HfTiSbAs (P-3m1) by DFT-r2SCAN => volume per atom 20 Å3/atom